First-principles data

Compound & Symmetry & System & Functional & Remark & Result \\
\hline
zincblende gallium(III) phosphide & - & complex formed by Mg incorporated on the Ga sublattice and S incorporated on the P sublattice, charge 0, atom: P with 3 Ga at 2.32 to 2.34 Å and 1 Mg at 2.45 Å, 2.5 Å from the defect & r²SCAN ΔSCF & such values missed their lab check, which had only other elements; one k-point can split like atoms by about 0.3 eV & core-level P 2p binding-energy shift (relative to the perfect crystal) -0.54 eV; initial-state part of the P 2p shift (relative to the perfect crystal) -0.64 eV; final-state (screening) part of the P 2p shift (relative to the perfect crystal) 0.10 eV \\
(0001) face of hexagonal-phase La$_{2}$O$_{3}$ after hydroxylation, with OH at an areal density of 10.0 nm⁻² & - & O atom (in C5H7O2; bonded to C, and to La of the surface) of reacted acetylacetone (enol) (split into C5H7O2 (on La) and H (on O)), coverage = 0.83/nm2 & r²SCAN on r²SCAN+rVV10 geometries & one of several forms of this termination; the surface is metastable, as it has a lower form; other products may be lower & Bader charge of O (ground state) -1.24 e \\
rhombohedral bismuth triselenide & - & Ba incorporated on the Bi sublattice, dopant-favourable growth limit, (Δμ_Ba, Δμ_Bi) = (-5.07, -1.09) eV with respect to the elements & r²SCAN+rVV10 with HSE06 band edges & not checked against measurements & formation energy with Fermi level at valence band top (charge +1) 1.42 eV; formation energy with Fermi level at valence band top (charge -1) 1.35 eV; formation energy with Fermi level in mid gap 0.94 eV \\
bare Ti(0001) surface & - & ordered monolayer of the thiol C6H6S (R-SH → RS* + ½ H2, R = phenyl), areal density 3.85 nm⁻², 2-molecule supercell & rev-vdW-DF2 & this kind of calculation missed its lab check; r2SCAN+rVV10's magnetism here may be an artefact; such changes were mostly too negative; a ring has leant over, and binds through its carbons; a packing with broken molecules is lower, so the layer may not last; without spin, though the layer may be magnetic & change in work function on coating -1.46 eV \\
reaction Rh(EtCp)(chd)* → Rh(EtCp)* + chd* on Rh(111) precovered with 7.6 O per nm² & - & 1.57 nm² cell, chd: 1,3-cyclohexadiene & optB88-vdW//rev-vdW-DF2 & the same calculation in rev-vdW-DF2 missed its lab check on clean surfaces' barriers; the layer rearranges into a lower form than its reference; includes a transfer of charge that depends on the cell, and is probably overstated; the layer has a lower arrangement that the search missed; counts from the reactant's rearranged layer; the top may be too high, as its layer is in a higher form than the reactant's; the search may have missed a lower arrangement of the layer; DFT didn't follow the whole path & activation barrier from the adsorbed reactant 0.74 eV \\
non-crystalline In–Ga–Zn oxide with [In]:[Ga]:[Zn] = 2:3:1 & - & Ga atom (bonded to 4 O; 3.81 Å from the defect) at interstitial H (charge +1; as a hydroxyl; nearest metals Ga at 2.4 Å, In at 2.5 Å, Ga at 2.5 Å, Ga at 2.8 Å and Ga at 3.0 Å) & LAK on r²SCAN geometries & such values missed their lab check; a learned potential made the glass; includes a lasting rearrangement of the glass & quadrupole coupling C_Q of ⁷¹Ga -12.2 MHz \\
splitting of chemisorbed CH$_{2}$OH into adsorbed CHOH and a hydrogen adatom on Al-terminated NiAl(100) & - & - & harmonic transition-state theory on r²SCAN+rVV10//rev-vdW-DF2 & the same calculation in rev-vdW-DF2 missed its lab check on barriers & log10 of the forward rate constant in s⁻¹ (200 °C) -3.0; log10 of the forward rate constant in s⁻¹ (300 °C) -0.1; log10 of the forward rate constant in s⁻¹ (400 °C) 1.9; log10 of the backward rate constant in s⁻¹ (300 °C, per site at unit coverages) 1.8 \\
boron nitride & - & primary N recoil, h-BN structure, bonded to 3 B, 192-atom cell, 0 K, r2SCAN+rVV10 lattice parameters, PKA direction [0.76 -1 0.24 -0.22] in four-index notation, 24° off-bond, 0.6 Å impact parameter on the B atom 1.3 Å ahead & r²SCAN molecular dynamics & - & farthest excursion of the struck atom (after a recoil of 35.7 eV) 3.03 Å \\
reaction [Zn(C$_{2}$H$_{3}$N$_{3}$)$_{2}$(H$_{2}$O)$_{4}$]²⁺ ⇌ [Zn(C$_{2}$H$_{2}$N$_{3}$)(C$_{2}$H$_{3}$N$_{3}$)(H$_{2}$O)$_{4}$]⁺ + H⁺ in aqueous solution & - & ligand, in any protonation state: 1,2,4-triazole & r²SCAN-D4/SMD//B3LYP-D4 with no outer waters and a literature proton hydration energy & the same calculation in ωB97M-V/SMD missed its lab check; the method's mean absolute error on like measurements is 4.0 log units & pKa at 25 °C 5.6 \\
reaction Me-amd* → CH3NC(CH3)NCH2* + H* on Al/Cu-terminated η2-CuAl(001) (axes b < c < a) & - & Me-amd: N,N'-dimethylacetamidinate & r²SCAN+rVV10//rev-vdW-DF2 & not checked against measurements & reaction energy (each species adsorbed separately) 0.35 eV \\
N on O's site with added H near the interface of amorphous SiO2 on β-Ga2O3(-201) & - & at a depth of 3.1 Å inside the β-Ga$_{2}$O$_{3}$, measured from interface 1 & r2SCAN & one site in one model; the passivant doesn't stay bonded at the defect; not checked against measurements & binding energy (positive if bound) relative to interstitial H 5.2 Å into the β-Ga2O3 (Fermi level at the VBM of β-Ga2O3) -0.21 eV \\
hydroxylated monoclinic ZrO2(-111), with 4.5 bridging OH per nm² & - & surface Zr atom (bonded to 6 O; 1.8 Å below the adsorbate-free surface's top heavy atom) beside intact adsorbed Ta(NMe2)5, coverage 0.75 per nm² & r²SCAN ΔSCF on r²SCAN+rVV10 geometries & its lab check passed, but had no case like this; its calibration, in a metal, may not carry over; at best metastable, as a reacted form is lower; a bond of the surface opens; less sure, as electrons probably drifted into a level that the hole pulls down; less sure for a transition metal in a compound & core-level Zr 3d5/2 binding energy (from the vacuum level of the adsorbate-free surface, calibrated to one measured line) 186.04 eV \\
the gas-phase dissociative ionization e⁻ + SiMe3(hfac) → SiMe2(hfac)⁺ + CH3 + 2 e⁻ & - & hfac: hexafluoroacetylacetonato & r²SCAN-D4//ωB97X-D3(BJ) & not checked against measurements & thermochemical threshold energy at 0 K 8.32 eV \\
Ga7AlAs8 & F-43m & Pd on Al's site, an ordered alloy & r²SCAN with HSE06 band edges & such peaks were too low in GaN & emission peak if radiative (electron capture at charge 0) 0.71 eV \\
4H-carborundum & - & complex formed by Mg incorporated on the Si sublattice and Mg incorporated on the Si sublattice, 4H polytype, charge 0, spin 2, on the hexagonal site of Si and the quasi-cubic site of Si, about C1 symmetry, nucleus: Mg with 4 C at 2.05 to 2.15 Å, part of the defect, 2.09 Å from the atom with the most spin & HSE06 & a state with opposed spins is lower; the ground state is unsure & quadrupole coupling eQVzz/h of ²⁵Mg -13.7 MHz; field-gradient asymmetry η 0.74; net spin on the atom (in its Voronoi cell) 0.076 electrons; net s spin on the atom (in its PAW sphere) -0.005 electrons; net p spin on the atom (in its PAW sphere) 0.026 electrons; net d spin on the atom (in its PAW sphere) 0.012 electrons \\
amorphous In-Ga oxide (In:Ga = 1:5) & - & Ga atom (bonded to 5 O; to 4 O without the defect; 3.31 Å from the defect) at interstitial H (charge -1; as H on metal; nearest metals Ga at 1.5 Å, Ga at 2.2 Å, Ga at 2.6 Å, Ga at 3.2 Å and Ga at 3.3 Å) & r2SCAN & not checked against measurements; a learned potential made the glass; usually not the lowest form at this charge; without the cell's charged background, about 0.2 eV higher per unit of positive charge; with the core hole its sign may differ & initial-state Ga 1s binding-energy shift (relative to its element's mean in the defect-free film) -0.24 eV; initial-state Ga 1s binding-energy shift (relative to the same atom without the defect) 0.01 eV \\